Simulation summary

r²SCAN+U predicts that CaCoTeO6 (Cc) has a Curie–Weiss temperature of 5.9 K.